Calculated properties

ordered W$_{0.75}$Mo$_{0.25}$S$_2$ (Imm2), -0.8% biaxial strain in the (010) plane; PBE+D3(BJ); longest center-to-vertex distance in the S coordination polyhedron: 2.402 Å; lattice strain perpendicular to the (010) planes: 0.271 %
TaVS$_5$ (Pm), at 3 GPa; PBEsol; longest center-to-vertex distance in the S coordination polyhedron: 2.371 Å; change in cell volume: -5.657 %